According to r²SCAN, Ag segregated to the coincidence interface between Ru(0001) and Ta-terminated TaN(0001) in the WC structure (minimum-energy site, areal solute density 1/1.01 nm⁻², commensurate 16:13 surface cells, θ = 13.9°, ε(TaN) = 2.2%, 2.2%) (remark: an idealized interface, with no sites tried inside the TaN) has a shortest Ag-Ru distance from the solute of 2.73 Å, a shortest Ag-Ta distance from the solute of 2.81 Å, a shortest Ag-N distance from the solute of 3.71 Å, a Bader charge of the Ag solute of -0.39 e, a Hirshfeld magnetic moment of the Ag solute of 0.00 μB and a Voronoi volume of the Ag solute of 15.1 Å³.